First-principles data

Q: What does SCAN+rVV10 give for VSn2SSe5 (P3m1) (on the lattice of TaSn2SSe5)?
A: The calculated VBM–CBM gap is 0.00 eV.

Task: estimate the PBEsol result for Ca1 O4 W1 (R-3m).
Answer: calculated VBM–CBM gap 1.89 eV